DFT results

At the SevenNet-0 (machine-learned potential) level, rhombohedral Cs2FCl in R-3m (remark: without LO-TO splitting) shows a highest phonon wavenumber at q = 0 (without LO–TO splitting) of 158 1/cm.